Computed values

According to DFT-HSE06, Na2DyScSe4 [R-3m] (remark: 4f levels left out) has a calculated band gap of 2.3 eV.
At the DFT-HSE06 level, BaSiO3 [I-4] shows a calculated band gap of 5.5 eV.
At the DFT-HSE06 level, As1 K3 [P63/mmc] shows a calculated band gap of 0.7 eV.
According to DD-r2SCANH with spin-orbit coupling, Br4 Mg1 Tl2 [I4/mmm] has a calculated band gap of 4.7 eV.